formula, symmetry, system, functional, result
TaMo3S8, Imm2, +1.5% biaxial strain in the (010) plane, DFT-LDA, "electronic density of states near the Fermi level (within about 0.4 eV) 0.268 states/eV per atom; total energy per atom referenced to zero strain 6.703 meV/atom; average in-plane normal stress (+ tensile, − compressive) 4.136 GPa"
cubic KCdF₃, "Pm3̄m, no. 221", -, GW (G₀W₀@PBE), theoretical lowest direct bandgap 7.918 eV